Q: What does r2SCAN+rVV10 give for ZrCp(NMe2)3 adsorbed on amorphous SiO2 with 4.1 Si-CH3 per nm² (molecular adsorbate, areal density 0.69 nm⁻²) (remark: one small patch, and a learned potential made the glass)?
A: The total Bader charge summed over the adsorbate atoms, net of nuclear charge is 0.02 e and the ΔE_vac on adsorption is 0.13 eV.

Q: What does r2SCAN meta-GGA give for an O atom (bonded to 4 In at 2.08 to 2.56 Å) in reduced-density amorphous InGaZnO4 (ρ = 4.75 g cm⁻³) (quenched structure 1, no defects) (remark: such values missed their lab check; a learned potential made the glass)?
A: The nuclear quadrupole coupling constant C_Q of ¹⁷O is 2.13 MHz and the quadrupolar asymmetry is 0.59.